DFT results

r²SCAN+U gives MnRa2B6O12 in R-3 a mn* parallel to the (001) plane of 0.54 m_0 and an electron effective mass along the c axis of 0.37 m_0.
r²SCAN+rVV10 predicts that CdRbAsCl6 in P312 has a mn* parallel to the (001) plane of 2.0 m_0 and an electron effective mass along the c axis of 1.4 m_0.
r²SCAN+U predicts that Ra2CmMoO6 in I4/mmm has a mn* parallel to the (001) plane of 1.3 m_0 and an electron effective mass along the c axis of 0.55 m_0.
DFT-r2SCAN gives UPdPbO6 in P-31c a mn* parallel to the (001) plane of 2.2 m_0 and an electron effective mass along the c axis of 5.5 m_0.
r²SCAN+rVV10 gives RbCaInBr6 in P-31c a mn* parallel to the (001) plane of 0.84 m_0 and an electron effective mass along the c axis of 1.4 m_0.
r²SCAN+rVV10 predicts that BiYRb2S4 in P2/m has an electron effective mass along b of 0.23 m_0, an electron effective mass m* along a direction tilted 8° from the reciprocal axis a* of 0.57 m_0 and an effective electron mass at 8° to the c direction of 1.9 m_0.
r²SCAN+U predicts that KLi2MoF6 in C2 has an electron effective mass along an axis tilted 2 degrees from [10−1] of 0.64 m_0, an electron effective mass at 21° from c* of 0.65 m_0 and an electron effective mass along b of 0.66 m_0.
r²SCAN+rVV10 gives InKCl2 in P4/mmm a mn* parallel to the (001) plane of 0.26 m_0 and an electron effective mass along the c axis of 1.4 m_0.
DFT-r2SCAN gives HgRbCsF6 in P3m1 a mn* parallel to the (001) plane of 8.8 m_0.
DFT-r2SCAN gives PdZn2F6 in P-31m a mn* parallel to the (001) plane of 19 m_0 and an electron effective mass along the c axis of 40 m_0.
DFT-r2SCAN predicts that Hf2AcLiN4 in Cmcm has an a-axis electron effective mass of 0.22 m_0, an electron effective mass along b of 0.49 m_0 and an electron effective mass along the c axis of 0.62 m_0.
DFT-r2SCAN predicts that SrBi(BF4)F6 in P21/c has an electron effective mass m* along a direction tilted 13° from the reciprocal axis a* of 2.0 m_0, an effective electron mass at 13° to the c direction of 2.1 m_0 and an electron effective mass along b of 2.2 m_0.
r²SCAN+U predicts that NbTaCrO6 in P42nm has a mn* parallel to the (001) plane of 1.3 m_0 and an electron effective mass along the c axis of 33 m_0.
r²SCAN+rVV10 predicts that Np2Tl3LiTe6 in C2/m has an electron effective mass along an axis tilted 6 degrees from [10−1] of 3.9 m_0, an electron effective mass along b of 8.2 m_0 and an electron effective mass along an axis tilted 12 degrees from [101] of 9.9 m_0.
r²SCAN+U+rVV10 predicts that MnRa2Br6 in P21/c has an electron effective mass along b of 1.7 m_0, an electron m* at 2° relative to the a axis of 5.1 m_0 and an electron effective mass at 2° from c* of 8.4 m_0.
r²SCAN+rVV10 gives PtFr2Se2 in Immm an a-axis electron effective mass of 0.60 m_0, an electron effective mass along b of 0.93 m_0 and an electron effective mass along the c axis of 2.3 m_0.